Within rev-vdW-DF2, the reaction CH3C(CH)CH3* → CH3C(C)CH3* + H* on Rh(111) (remark: this method missed its lab check) is found to have an E_TS − E_IS, with the adsorbed reactant as initial state of 0.11 eV.